DFT results

1. wet-etch step in which HCl in water breaks the Si-O bond of the SiO₂ cluster model Si(OH)₃-OSiH₃, extra explicit H2O: 3, etchant: 1 mol/L, preassociated, mechanism: associative: r²SCAN-D4/SMD//B3LYP-D4 (remark: this method missed its lab check; the change with temperature is unreliable) log10 k (Eyring, per bond, k in s⁻¹, 80 °C, 1 M preassociated etchant) -2.5
2. aqueous cleavage of the Ge-H bond of GeH(GeH3)2-H (a cluster model of germanium) by F⁻ with NH4⁺, 3 extra explicit H2O, [preassociated etchant] = 1 M, direct route, no adduct: r²SCAN-D4/SMD//B3LYP-D4 (remark: this method missed its lab check; the change with temperature is unreliable; ωB97M-V's barriers for Ge and SiGe are far above those from measured etch rates) log10 k (Eyring, per bond, k in s⁻¹, 80 °C, 1 M preassociated etchant) -8.5
3. H₃O⁺-mediated Ge–O bond hydrolysis in Ge(OH)₃–OGeH₃ (GeO₂ cluster model) in aqueous solution, 1 M etchant, 3 more waters treated explicitly, associative channel: LC-ωPBE-D3(BJ)/SMD//B3LYP-D4 (remark: this method missed its lab check; the change with temperature is unreliable; probably too high, as the hydronium must stay beside the bond) base-10 logarithm of the per-bond Eyring rate in s⁻¹ at 80 °C and an etchant concentration of 1 mol L⁻¹ 2.4, base-10 logarithm of the per-bond Eyring rate in s⁻¹ at 160 °C and an etchant concentration of 1 mol L⁻¹ 2.2
4. aqueous cleavage of the Si-Si bond of SiH3-SiH3 (a cluster model of silicon) by water (helped by H3PO4), microsolvated by 3 additional H2O, c(etchant) = 1 mol/L, direct path without an adduct: r²SCAN-D4/SMD//B3LYP-D4 (remark: this method missed its lab check; the change with temperature is unreliable) base-10 logarithm of the per-bond Eyring rate in s⁻¹ at 80 °C and an etchant concentration of 1 mol L⁻¹ -9.1, base-10 logarithm of the per-bond Eyring rate in s⁻¹ at 160 °C and an etchant concentration of 1 mol L⁻¹ -6.8
5. aqueous-phase hydrolysis of the Si–C linkage in Si(OSiH₃)₃-CH₃, a cluster mimicking a low-dielectric-constant organosilicate, with the assistance of NH₃, 1 M etchant, 3 more waters treated explicitly, associative channel: r²SCAN-D4/SMD//B3LYP-D4 (remark: this method missed its lab check; the change with temperature is unreliable) base-10 logarithm of the per-bond Eyring rate in s⁻¹ at 80 °C and an etchant concentration of 1 mol L⁻¹ -12.1
6. reaction of SiHF₂-H with F⁻ in water that breaks the Si–H bond, 1 M etchant, 3 more waters treated explicitly, associative channel: LC-ωPBE-D3(BJ)/SMD//B3LYP-D4 (remark: this method missed its lab check; the change with temperature is unreliable) base-10 logarithm of the per-bond Eyring rate in s⁻¹ at 80 °C and an etchant concentration of 1 mol L⁻¹ -1.0
7. Si–N bond-breaking reaction between HCl and Si(OH)₃-NHSiH₃ (silicon nitride in the cluster approximation) under aqueous conditions, extra explicit H2O: 3, etchant: 1 mol/L, preassociated, mechanism: associative: r²SCAN-D4/SMD//B3LYP-D4 (remark: this method missed its lab check; the change with temperature is unreliable; ωB97M-V's Si-N barriers are far below those from measured etch rates) log10 k (Eyring, per bond, k in s⁻¹, 80 °C, 1 M preassociated etchant) 4.3
8. Si–O bond cleavage by aqueous H₂F₃⁻ in the low-k organosilicate cluster model Si(OSiH₃)₂(CH₃)-OSiH₃, 1 M etchant, 3 more waters treated explicitly, associative channel: ωB97M-V/C-PCM//B3LYP-D4 (remark: this method missed its lab check; the change with temperature is unreliable) base-10 logarithm of the per-bond Eyring rate in s⁻¹ at 80 °C and an etchant concentration of 1 mol L⁻¹ 0.0
9. wet-etch step in which H₃PO₄ in water breaks the Si-N bond of the SiBN cluster model Si(OH)₃-NHBH₂, microsolvated by 3 additional H2O, c(etchant) = 1 mol/L, direct path without an adduct: ωB97M-V/C-PCM//B3LYP-D4 (remark: this method missed its lab check; the change with temperature is unreliable; ωB97M-V's Si-N barriers are far below those from measured etch rates) base-10 logarithm of the per-bond Eyring rate in s⁻¹ at 80 °C and an etchant concentration of 1 mol L⁻¹ -3.7, base-10 logarithm of the per-bond Eyring rate in s⁻¹ at 160 °C and an etchant concentration of 1 mol L⁻¹ -2.5
10. reaction of the F⁻ ion with SiH(SiH₃)₂-H (a cluster model of Si) in water that breaks the Si-H bond, 1 M etchant, 2 more waters treated explicitly, associative channel: r²SCAN-D4/SMD//B3LYP-D4 (remark: this method missed its lab check; the change with temperature is unreliable) base-10 logarithm of the per-bond Eyring rate in s⁻¹ at 80 °C and an etchant concentration of 1 mol L⁻¹ -2.8
11. aqueous cleavage of the Si-O bond of SiH(SiH3)2-OH (a cluster model of silicon) by HF with H3O⁺, extra explicit H2O: 3, etchant: 1 mol/L, preassociated, mechanism: associative: ωB97M-V/C-PCM//B3LYP-D4 (remark: this method missed its lab check; the change with temperature is unreliable) log10 k (Eyring, per bond, k in s⁻¹, 80 °C, 1 M preassociated etchant) 4.6
12. aqueous oxidation of the Si-Si bond of SiH-Si under the dimer of a nine-atom cage cut from Si(100) and capped with H (a cluster model of silicon) by peracetic acid, microsolvated by 3 additional waters, 1 mol/L etchant, concerted oxidation: LC-ωPBE-D3(BJ)/SMD//B3LYP-D4 (remark: this method missed its lab check; the change with temperature is unreliable) base-10 logarithm of the per-bond Eyring rate in s⁻¹ at 80 °C and an etchant concentration of 1 mol L⁻¹ -8.2
13. the aqueous cleavage of the Si-C bond of SiF-CH2 at a corner of the cage Si4(CH2)6, whose other corners bear H (a cluster model of SiC) by water, 3 further explicit waters, in pure water, associative path: ωB97M-V/C-PCM//B3LYP-D4 (remark: this method missed its lab check; the change with temperature is unreliable) log10(k_Eyring/s⁻¹) per bond at 80 °C in pure water -18.2, log10(k_Eyring/s⁻¹) per bond at 160 °C in pure water -13.8
14. aqueous cleavage of the Si-Si bond of Si(SiH3)(PH2)(OH)-SiH3 (a cluster model of silicon with phosphorus) by HF2⁻, 1 M etchant, 3 more waters treated explicitly, associative channel: ωB97M-V/C-PCM//B3LYP-D4 (remark: this method missed its lab check; the change with temperature is unreliable) base-10 logarithm of the per-bond Eyring rate in s⁻¹ at 80 °C and an etchant concentration of 1 mol L⁻¹ 0.5
15. the aqueous cleavage of the Si-H bond of Si(SiH3)(OH)2-H (a cluster model of silicon) by F⁻, 3 further explicit waters, etchant at 1 mol/L, associative path: r²SCAN-D4/SMD//B3LYP-D4 (remark: this method missed its lab check; the change with temperature is unreliable) base-10 logarithm of the per-bond Eyring rate in s⁻¹ at 80 °C and an etchant concentration of 1 mol L⁻¹ 3.4
16. hydrolysis of the Ge–Si bond in the SiGe cluster model Ge(SiH₃)₂(OH)-SiH₃ by H2O in aqueous solution, direct pathway with no adduct intermediate, in pure water, 3 extra water molecules treated explicitly: PBE0-D3(BJ)/SMD//B3LYP-D4 (remark: this method missed its lab check; the change with temperature is unreliable; ωB97M-V's barriers for Ge and SiGe are far above those from measured etch rates) log10(k_Eyring/s⁻¹) per bond at 80 °C in pure water -12.1, log10(k_Eyring/s⁻¹) per bond at 160 °C in pure water -9.0